Within HSE06+SOC, holes in LiMg2RuH7 (P63/mmc) (remark: The holes are so heavy that they may hop rather than move in bands, which the calculation assumes) is found to have a Seebeck coefficient α for a doping density of 1e+18/cm³ at 300 K of 780 uV/K, a Seebeck coefficient α for a doping density of 1e+19/cm³ at 300 K of 582 uV/K, a Seebeck coefficient α for a doping density of 1e+20/cm³ at 300 K of 384 uV/K and a Seebeck coefficient α for a doping density of 1e+21/cm³ at 300 K of 192 uV/K.
Electrons in YAgO2 (P6_3/mmc) was studied in HSE06+SOC, where its Seebeck coefficient α for a doping density of 1e+21/cm³ at 300 K equals -28 uV/K.
Holes in BaCa2S3 (P-3m1) was studied in r2SCAN+SOC, where its Seebeck coefficient α for a doping density of 1e+21/cm³ at 300 K equals 63 uV/K.
Within r2SCAN+SOC, electrons in olivine-type magnesium thioaluminate is found to have a Seebeck coefficient α for a doping density of 1e+21/cm³ at 300 K of -28 uV/K.
Electrons in Ti(CO3)2 (P21/c) was studied in HSE06+SOC, where its Seebeck coefficient α for a doping density of 1e+21/cm³ at 300 K equals -32 uV/K.
Within r2SCAN+SOC, electrons in Ba5Nb2O9(O2) (C2/c) is found to have a Seebeck coefficient α for a doping density of 1e+18/cm³ at 300 K of -606 uV/K, a Seebeck coefficient α for a doping density of 1e+19/cm³ at 300 K of -407 uV/K, a Seebeck coefficient α for a doping density of 1e+20/cm³ at 300 K of -211 uV/K and a Seebeck coefficient α for a doping density of 1e+21/cm³ at 300 K of -63 uV/K.
Holes in BaSiO3 (C2/c) was studied in HSE06+SOC (remark: The holes are so heavy that they may hop rather than move in bands, which the calculation assumes), where its Seebeck coefficient α for a doping density of 1e+21/cm³ at 300 K equals 137 uV/K.
Holes in lithiotantite (LiTa3O8) was studied in HSE06+SOC, where its Seebeck coefficient α for a doping density of 1e+21/cm³ at 300 K equals 97 uV/K.
Electrons in ZnSnO2 (C2/m) was studied in HSE06+SOC, where its Seebeck coefficient α for a doping density of 1e+21/cm³ at 300 K equals -26 uV/K.
Within HSE06+SOC, electrons in α-zinc diphosphide is found to have a Seebeck coefficient α for a doping density of 1e+18/cm³ at 300 K of -535 uV/K, a Seebeck coefficient α for a doping density of 1e+19/cm³ at 300 K of -337 uV/K, a Seebeck coefficient α for a doping density of 1e+20/cm³ at 300 K of -146 uV/K and a Seebeck coefficient α for a doping density of 1e+21/cm³ at 300 K of -31 uV/K.
Within r2SCAN+SOC, electrons in Ge3As2Te6 (R-3m) (remark: The undoped crystal's own electrons and holes change the coefficient by 10 μV/K or more up to 10¹⁸ per cm³ at 300 K, up to 10²⁰ at 600 K and up to 10²⁰ at 900 K, and the second set's often at heavier doping and lower temperature too. Those values, of which some even have their sign reversed, hang on the gap, and on giving electrons and holes the same relaxation time. r2SCAN usually makes a gap too narrow) is found to have a Seebeck coefficient α for a doping density of 1e+18/cm³ at 300 K of -145 uV/K, a Seebeck coefficient α for a doping density of 1e+19/cm³ at 300 K of -246 uV/K, a Seebeck coefficient α for a doping density of 1e+20/cm³ at 300 K of -115 uV/K and a Seebeck coefficient α for a doping density of 1e+21/cm³ at 300 K of -69 uV/K.
Holes in rucklidgeite (PbBi2Te4) (R-3m) was studied in HSE06+SOC, where its Seebeck coefficient α for a doping density of 1e+21/cm³ at 300 K equals 34 uV/K.
Within r2SCAN+SOC, electrons in Sc4In2O9 (P-3c1) is found to have a Seebeck coefficient α for a doping density of 1e+21/cm³ at 300 K of -51 uV/K.
Electrons in Sr8Cu3In4N5 (Immm) was studied in r2SCAN+SOC (remark: The undoped crystal's own electrons and holes change the coefficient by 10 μV/K or more up to 10²¹ per cm³ at 300 K, up to 10²¹ at 600 K and up to 10²¹ at 900 K, and the second set's often at heavier doping and lower temperature too. Those values, of which some even have their sign reversed, hang on the overlap, and on giving electrons and holes the same relaxation time. r2SCAN can close a real gap), where its Seebeck coefficient α for a doping density of 1e+18/cm³ at 300 K equals -10 uV/K, its Seebeck coefficient α for a doping density of 1e+19/cm³ at 300 K equals -11 uV/K, its Seebeck coefficient α for a doping density of 1e+20/cm³ at 300 K equals -13 uV/K and its Seebeck coefficient α for a doping density of 1e+21/cm³ at 300 K equals 10 uV/K.
Electrons in Lu3BC3 (Cmcm) was studied in r2SCAN+SOC (remark: The undoped crystal's own electrons and holes change the coefficient by 10 μV/K or more up to 10²¹ per cm³ at 300 K, up to 10²¹ at 600 K and up to 10²¹ at 900 K, and the second set's often at heavier doping and lower temperature too. Those values hang on the overlap, and on giving electrons and holes the same relaxation time. r2SCAN can close a real gap), where its Seebeck coefficient α for a doping density of 1e+19/cm³ at 300 K equals -4 uV/K.
Electrons in Bi3InTe6 (R3m) was studied in r2SCAN+SOC (remark: The undoped crystal's own electrons and holes change the coefficient by 10 μV/K or more up to 10¹⁹ per cm³ at 300 K, up to 10¹⁹ at 600 K and up to 10²⁰ at 900 K, and the second set's often at heavier doping and lower temperature too. Those values hang on the gap, and on giving electrons and holes the same relaxation time. r2SCAN usually makes a gap too narrow. HSE06 gives these bands a gap of 0.03 eV), where its Seebeck coefficient α for a doping density of 1e+21/cm³ at 300 K equals -33 uV/K.